Computed values

Calculations on the etch step (*Si)2SiCl2 + Cl(g) → (*Si)SiCl3 + *Si• (Cl• breaking the Si-Si back bond; once the site has reacted with 1 Cl2) on Si(111):Cl with one Cl per top Si (1.15 nm² cell) with HSE06-D3(BJ)//r2SCAN+rVV10 (remark: this method missed its lab check on barriers; an adsorbed atom starts beneath the surface; includes the strain of a crowded layer; its electronic state is in doubt; other bonds change too; semilocal DFT tends to lower or remove radicals' barriers) yield a barrier height for the reverse reaction of 2.36 eV.

With r2SCAN+rVV10, we obtain for the reaction O-H* + BCl3 + MeNH2 → O-BCl2* + MeNH2·HCl (first ligand exchange) on α-cristobalite SiO<sub>2</sub>(101) slab with 4.9 single Si–OH groups per square nanometer of surface (1.63 nm² cell) (remark: this method missed its lab check on barriers; a barrierless path may exist; a higher saddle may lie on the way; the saddle covers only a later part of the step; the saddle covers only part of the step) a reverse barrier from the adsorbed products of 0.13 eV.